Calculated properties

1. amorphous InGaZnO4, O atom (bonded to 3 In; 3.44 Å from the defect) at an O vacancy holding one H (charge +1; as H on metal; the missing O was bonded to 3 In and 1 Zn; nearest metals Zn at 1.8 Å, In at 2.1 Å, In at 2.4 Å, In at 2.5 Å and Ga at 3.6 Å): r²SCAN (remark: not checked against measurements; a learned potential made the glass; without the cell's charged background, about 0.2 eV higher per unit of positive charge; with the core hole its sign may differ) initial-state O 1s binding energy relative to the average for oxygen in the defect-free film -0.21 eV, initial-state O 1s core-level binding energy shift relative to the same atom in the defect-free structure 0.21 eV